DFT results

At the DFT (r2SCAN) level, the (0001) facet of Os5Pd2 [R-3m, no. 166] (remark: on (0001), next to Pd) shows a r2SCAN E_act for H2_ads dissociation of 0.11 eV, a r²SCAN transition state energy for dissociative chemisorption of H2 of -0.04 eV and an EFS(H2 dissociation, adjacent fragments, r²SCAN) of -0.69 eV.
At the DFT (r2SCAN) level, the (102) surface of Lu2BiO2 [Amm2] (remark: on the O side of (102), next to Lu and O) shows a r2SCAN E_act for H2_ads dissociation of 0.76 eV, an energy barrier for dissociating gaseous H2 on the surface (r²SCAN) of 0.63 eV, an EFS(H2 dissociation, adjacent fragments, r²SCAN) of 0.62 eV and a r²SCAN transition state energy for dissociative chemisorption of H2 of 0.63 eV.
According to DFT (r2SCAN), the (011) surface of Co4SiP3 [Pm] (remark: on the SiP side of (011), next to Co) has a r2SCAN E_act for H2_ads dissociation of 0.10 eV and a r²SCAN transition state energy for dissociative chemisorption of H2 of 0.03 eV.
According to DFT (r2SCAN), the (11-20) facet of Chevrel-phase NdMo6S8 (remark: on (11−20), next to Mo and S) has a r2SCAN E_act for H2_ads dissociation of 0.76 eV, an energy barrier for dissociating gaseous H2 on the surface (r²SCAN) of 0.41 eV, an EFS(H2 dissociation, adjacent fragments, r²SCAN) of 0.38 eV and a r²SCAN transition state energy for dissociative chemisorption of H2 of 0.41 eV.